Ag2CdGeTeSe3 (Cm) / MS0 / mixing energy relative to Ag2CdGeTe4 and Ag2CdGeSe4 in the I-42m structure 6.777 meV/atom